MgBe2As2 in P-3m1 by r2SCANh (remark: without LO-TO splitting) → highest zone-center phonon 488 cm-1
Mg5CdS6 in C2/m, #12 by DFT-r2SCAN → formation energy -1.51 eV/atom
Cd2Sb2AsI in C2/c by r2SCAN+rVV10 → formation energy -0.24 eV/atom
NiGeO2 in P1, #1 by Boltzmann equation in r2SCAN+U (remark: without scattering by spins) → ratio of the best direction's lattice thermal conductivity to the worst's at 300 K by the Boltzmann equation in r2SCAN+U 3.28, lattice thermal conductivity in its worst direction at 300 K by the Boltzmann equation in r2SCAN+U 1.19 W/(m K), mean lattice thermal conductivity in r2SCAN+U at 300 K 2.75 W/(m K)